Simulation summary

* Sc₃ZnGa₂ in P3̄m1, hydrogen at an interstitial site (Hᵢ): r2SCAN binding energy of a single interstitial H atom -0.08 eV, partial atomic volume of a single added H atom 0.8 Å³, change in total magnetic moment of the cell on adding one H atom 0.00 μ_B
* SrZnSe₂ in I4̄2d: r2SCAN+rVV10, without spin-orbit coupling, at 300 K electron density-of-states effective mass 0.20 m0, hole DOS mass 0.59 m0
* (102)-oriented Ag₂CuSbTe₄ surface in I4̄2m: r2SCAN E_surf 0.22 J/m2
* ZrNiIr in P6₃/mmc: r2SCAN E_f -0.71 eV atom⁻¹